Computed values

crystal	space group	case	theory	remark	Mo 3d XPS chemical shift relative to the defect-free host [eV]
molybdenite (MoS2)	P63/mmc, no. 194	H–H complex (H_i–H_i), 2H polytype, at the measured lattice, charge 0, atom: Mo with 6 S at 2.38 to 2.41 Å, 4.7 Å from the defect	PBEsol ΔSCF on r2SCAN geometries	such values missed their lab check, which had only other elements	-0.03